Calculated properties

compound & system & method & remark & ¹¹⁵In nuclear quadrupole coupling constant (C_Q) [MHz] & EFG tensor asymmetry \\
\hline
amorphous InGaZnO4 & In atom (bonded to 5 O; to 6 O without the defect; 2.34 Å from the defect) at an O vacancy holding one H (charge +1; as H on metal; the missing O was bonded to 3 In and 1 Ga; nearest metals In at 2.1 Å, In at 2.2 Å, Ga at 2.3 Å, In at 2.3 Å and Ga at 3.3 Å) & r2SCAN & such values missed their lab check, which had only other elements; a learned potential made the glass & -149 & 0.58 \\